Calculated properties

[transition-state theory on r2SCAN+rVV10] amorphous Al2O3 with 7.2 OH per nm², reaction [C2H3O2]* + AlMe3 → Me* + [C2H3O2]AlMe2* (AlMe3 = trimethylaluminium) at a full inhibitor layer of acetic acid (bound by AcOH + OH* → C2H3O2* + H2O; 5.4 per nm²), less one molecule per cell,, 1.11 nm² cell, gas at 10 Pa (remark: not checked against measurements; a chelated product may be lower; one patch of a glass that a learned potential made; other bonds change too; the product can fall back, so it assumes a further step that takes 1 s; the reference layer relaxed to a lower form; the slab has a lower form; with estimated vibrations): base-10 logarithm of the per-site net rate in s⁻¹ at 150 °C, assuming no competing reactions = -14.2, base-10 logarithm of the per-site net rate in s⁻¹ at 250 °C, assuming no competing reactions = -12.4, base-10 logarithm of the per-site net rate in s⁻¹ at 350 °C, assuming no competing reactions = -12.8
[r2SCAN-D4//ωB97X-D3(BJ)] dissociative electron capture by gaseous InH2Cl to give InHCl⁻ and atomic hydrogen (remark: not checked against measurements): thermodynamic energy threshold E_thr at 0 K = 0.71 eV
[DFT (r2SCAN)] aluminum nitride, B incorporated on the N sublattice, q = +4, off-site relaxation to a geometry resembling B_i + neighboring vacancy: on-site IFC of B (softest axis) = 10.4 eV/Å², on-site IFC of B (intermediate axis) = 23.6 eV/Å², largest eigenvalue of the on-site force-constant matrix of B = 31.3 eV/Å²
[LAK + Boltzmann transport] fcc Rh(100) roughened by a compact island of about half a monolayer of its own atoms, 116 Å² surface cell (remark: the same calculation in r2SCAN missed its lab check): surface diffuseness 1 − p (0 = fully specular) = 0.850, thickness-normalized surface resistivity contribution, Δρ·t per surface, thick film = 5.61 μΩ cm nm
[r2SCAN on HSE06 geometries] diamond cubic Si in Fd-3m, Al on Si's site next to Ga on Si's site, charge -1, spin 1/2, about C3v symmetry: combined contribution of all aluminum atoms to the net spin magnetisation = 0.24 electrons, combined contribution of all gallium atoms to the net spin magnetisation = 0.26 electrons, combined contribution of all silicon atoms to the net spin magnetisation = 0.50 electrons
[DD-RSH-CAM] wurtzite BeO in P63mc, Ga on Be's site: shortest Ga–O bond length, q = +1 = 1.80 Å, gallium displacement from the lattice site in the +1 charge state = 0.03 Å, shortest Ga–O bond length, q = -1 = 2.00 Å, gallium displacement from the lattice site in the -1 charge state = 0.12 Å, shortest Ga–O bond length, q = -3 = 2.03 Å, gallium displacement from the lattice site in the -3 charge state = 0.31 Å
[DFT (r2SCAN)] amorphous 3:1:2 indium-gallium-zinc oxide, In atom (bonded to 6 O; 3.53 Å from the defect) at an O vacancy holding one H (charge -1; as H on metal; the missing O was bonded to 3 In and 1 Zn; nearest metals Zn at 1.7 Å, In at 2.1 Å, In at 2.4 Å, In at 2.5 Å and In at 3.5 Å) (remark: such values missed their lab check, which had only other elements; a learned potential made the glass; it may ionize in a larger cell; metals trap two of the electrons, and in HSE06 such forms are almost never as stable as charge +1): nuclear quadrupole interaction constant C_Q(¹¹⁵In) = 92 MHz, electric-field-gradient (EFG) asymmetry η = 0.24
[r2SCAN+rVV10] fluorinated wurtzite ZnO(10-10) with 11.9 F/nm², top Zn atom (originally bonded to 4 F and 1 O) carrying 2 H (the surface has 2 F fewer), 1.34 nm² surface cell (remark: a state may be metastable; the surface is metastable, as it has a lower form): Zn Bader charge = 1.08 e, overall QTAIM (Bader) charge of the ligands = -0.77 e, Zn atom outward displacement = 1.46 Å, minimum bond length of the Zn atom to the surface = 1.92 Å, no. of Zn-surface bonds left = 2
[r2SCAN molecular dynamics] fluorinated m-HfO2(-111) slab with F coverage of 18.3 nm⁻², one impact of a neutral 50 eV Ar atom, incident along the normal, on a line that passes 1.14 Å from F 1.0 Å above the top and 1.30 Å from Hf 0.5 Å below the top, slab at 0 K (remark: one trajectory, not a mean): maximum recoil energy of any F target atom = 9.48 eV
[r2SCAN+rVV10] LaF3 (0001) surface, top La atom (originally bonded to 9 F) carrying 1 en (en = ethylenediamine), 1.33 nm² surface cell: La Bader charge = 2.37 e, overall QTAIM (Bader) charge of the ligands = 0.13 e, La atom outward displacement = 0.05 Å, minimum bond length of the La atom to the surface = 2.42 Å, no. of La-surface bonds left = 9
[scalar-relativistic Hartree-Fock] free pair of neutral phosphorus and yttrium atoms, lowest state found, referenced to the free atoms (remark: not checked against measurements): interaction energy at a separation of 1.1 Å = 80.63 eV, interaction energy at a separation of 1.2 Å = 53.28 eV, interaction energy at a separation of 1.3 Å = 35.67 eV, interaction energy at a separation of 1.4 Å = 23.83 eV, interaction energy at a separation of 1.5 Å = 15.79 eV, interaction energy at a separation of 1.6 Å = 10.36 eV
[r2SCAN+rVV10] In single atom + V_S(top) + V_S(bottom), nearest pair, in free-standing 1T-PtS2 monolayer (remark: not checked against measurements; the empty opening is metastable): out-of-plane migration barrier through the layer from the landing site = 1.43 eV